DFT results

When H$_{3}$GaNF$_{3}$ (No. 39) (+1.5% (010) biaxial strain) is calculated with PBEsol, the energy relative to the unstrained cell is 0.485 meV/atom and the mean in-plane stress, positive in tension is 1.101 GPa.
When NbVI6 (P-31m) (-0.75% uniaxial strain along [11-20]) is calculated with rev-vdW-DF2 (remark: doubtful), the energy relative to the unstrained cell is -4.698 meV/atom and the uniaxial stress, positive in tension is -0.107 GPa.
When Ru$_{2}$BaGe$_{2}$ (No. 70) (pressure: 3 GPa) is calculated with BEEF-vdW, the volume is 21.5 Å³/atom.
We ran vdW-DF2 on Ni$_{2}$Co (No. 12) (-1% [010] uniaxial strain) and found that its magnetic moment is 0.92 μB/atom.
When ZnMnSc$_{2}$ (No. 65) (all spins aligned parallel) is calculated with WC, the theoretical band gap is 0.00 eV.
When Ti2NbWC3 (Cm) (+2.4% biaxial strain in the (001) plane) is calculated with r²SCAN, the lattice constant a is 10.36 Å, the lattice constant b is 3.160 Å, the lattice constant c is 5.254 Å, the density is 8.036 g/cm³, the mean distance to the nearest neighbour is 2.107 Å and the shortest distance from C to its first shell of neighbours is 2.085 Å.
We ran r²SCAN on PbSrCu$_{2}$Lu$_{2}$S$_{6}$ (No. 38) and found that its electron effective mass is 0.65 m_e.
We ran LDA on GaNiPtIr (No. 129) and found that its density of states within about 0.2 eV of the Fermi level is 1.165 states/eV per atom, its spin polarisation near the Fermi level is -14.15 % and its largest spin moment on one atom is 0.377 μB.
When ordered NaSe$_{0.5}$S$_{0.5}$ (No. 186) (+1.6% equibiaxial strain in (10$\bar{1}$0), other strain components zero) is calculated with GW (G₀W₀@r2SCAN), the theoretical smallest direct gap is 2.730 eV.
When TiWSSe$_{3}$ (No. 12) (pressure: 2 GPa) is calculated with rev-vdW-DF2, the density of states within about 0.4 eV of the Fermi level is 0.616 states/eV per atom.
We ran SevenNet-l3i5 (machine-learned potential) on RuPd3Ge4 (Pm) and found that its lowest optical phonon at the zone centre (negative if imaginary) is 67.80 cm⁻¹.
When Cs6AgAuO2 (P-6m2) is calculated with PBEsol, the shear modulus (Hill average) is 3.57 GPa, the Young's modulus (Hill average) is 9.49 GPa, the elastic constant C11 is 18.44 GPa, the elastic constant C12 is 5.56 GPa and the elastic constant C13 is 2.45 GPa.
We ran r²SCAN on V3GeO8 (Immm) and found that its volume is 9.7 Å³/atom.
When Au2Al (P63/mmc) is calculated with WC (remark: doubtful: it includes the strain energy of another functional's geometry), the formation energy is -0.31 eV/atom. When Au2Al (phase not stated) is measured, the formation enthalpy is -25 kcal/mol (298 K).
We ran AM05 on Ga$_{4}$NAs$_{2}$Bi (No. 160) (remark: doubtful: it includes the strain energy of another functional's geometry) and found that its formation energy is -0.02 eV/atom.
We ran SevenNet-l3i5 (machine-learned potential) on L12 TaCo3 (Pm-3m) and found that its bulk modulus is 244 GPa.
When Al$_{6}$Mg$_{2}$N (No. 225) (in the Mg$_{2}$Sc$_{6}$N lattice) is calculated with PBEsol, the mean distance to the nearest neighbour is 2.300 Å and the mean distance from the Al site to its first shell of neighbours is 2.041 Å.
When ordered Ge$_{0.5}$Sn$_{0.25}$Si$_{0.25}$O$_{2}$ (No. 47) is calculated with r²SCAN, the transverse speed of sound in a polycrystal is 4.817 km/s and the elastic Debye temperature is 749.0 K.
We ran HSE06 on ScNdSb (No. 139) and found that its volume is 27.4 Å³/atom.
We ran PET-OMat-S (machine-learned potential) on ordered Mg$_{0.5}$Zn$_{0.5}$In$_{2}$Se$_{4}$ (No. 160) (remark: without LO-TO splitting) and found that its highest zone-center phonon is 252 cm-1.
When ZrSn$_{2}$O$_{4}$ (No. 135) is calculated with r2SCAN+D3(BJ)-ATM, the electron effective mass is 0.46 m_e.
When ZnBa$_{3}$Se$_{4}$ (No. 167) (-0.8% [0001] uniaxial strain) is calculated with B1WC, the onset of strong absorption (10 per μm) is 3.575 eV, the reflectance at 589 nm is 16.33 %, the refractive index at 589 nm is 2.356, the extinction coefficient at 589 nm is 0.000, the refractive index at 193 nm is 2.494 and the extinction coefficient at 193 nm is 1.809.
We ran r²SCAN on Al4NP2Sb (Pmm2) and found that its density is 3.325 g/cm³, its mean distance to the nearest neighbour is 2.264 Å, its lattice constant a is 3.793 Å, its lattice constant b is 3.822 Å, its lattice constant c is 10.53 Å and its mean distance from the Al site to its first shell of neighbours is 2.297 Å.
When Cu2CoAl4 (P4/mmm) is calculated with MS1, the theoretical band gap is 0.00 eV.